Calculated properties

Within DFT-HSE06, neutral antisite Se on the Te sublattice (Se_Te) (next to 1 Ga and 5 In) in In2GaTe2Se [I4mm] (30-atom supercell, referenced to the pure elements) (remark: doubtful: it includes the strain energy of another functional's geometry) is found to have a defect formation energy of -0.28 eV.

Within DFT-HSE06, neutral antisite Zr on the Al sublattice (Zr_Al) in ZrTa2Al4 [I4/mmm] (28-atom supercell, referenced to the pure elements) (remark: doubtful: it includes the strain energy of another functional's geometry) is found to have a defect formation energy of 1.97 eV.

A neutral O vacancy (3-fold site) in H8CdCuO4Cl4 [P-1] (36-atom cell, from the pure elements) was studied in DFT-r2SCAN (remark: doubtful: it includes the strain energy of another functional's geometry), where its defect formation energy equals 3.91 eV.

A neutral Nb monovacancy (V_Nb) (site 6 of 6) in Nb8As3P5 [Amm2] (32-atom supercell, referenced to the pure elements) was studied in MACE-MPA-0+D3(BJ) (machine-learned potential), where its defect formation energy equals 3.33 eV.

A neutral H interstitial in TiTaMo2 [P4mm] (32-atom cell, from the pure elements) was studied in r²SCAN+D3(BJ) (remark: doubtful: it includes the strain energy of another functional's geometry), where its defect formation energy equals -0.69 eV.

A neutral Ba monovacancy (V_Ba) (6-fold site) in Ba2Cd2Sb3 [C2/m] (28-atom supercell, referenced to the pure elements) was studied in r²SCAN+SOC (remark: doubtful: it includes the strain energy of another functional's geometry), where its defect formation energy equals 4.01 eV.

Within rVV10, a neutral Se monovacancy (V_Se) (site 1 of 4) in HfSnPt2Se8 [C2/m] (24-atom supercell, referenced to the pure elements) is found to have a defect formation energy of 1.90 eV.

Within MACE-MPA-0 (machine-learned potential), a neutral La monovacancy (V_La) in LaAl3Si [I4mm] (25-atom supercell, referenced to the pure elements) is found to have a defect formation energy of 2.80 eV.

A neutral Se vacancy (site 5 of 5) in a sheet of TiSn4Se10 (30-atom cell, from the pure elements) was studied in DFT-r2SCAN, where its defect formation energy equals 1.38 eV.

Neutral antisite Hf on the Ti sublattice (Hf_Ti) in HfTiFe2Ir2Ga2 [P-4m2] (32-atom supercell, referenced to the pure elements) was studied in MACE-MPA-0 (machine-learned potential), where its defect formation energy equals 0.16 eV.

Within DFT-HSE06, a neutral Yb monovacancy (V_Yb) in Ba2YbReO6 [Fm-3m] (40-atom supercell, referenced to the pure elements) (remark: doubtful: it includes the strain energy of another functional's geometry) is found to have a defect formation energy of 3.15 eV.

Within DFT-PBEsol, a neutral Co monovacancy (V_Co) in Sc4IrCo2 [R-3m] (28-atom supercell, referenced to the pure elements) is found to have a defect formation energy of 0.90 eV.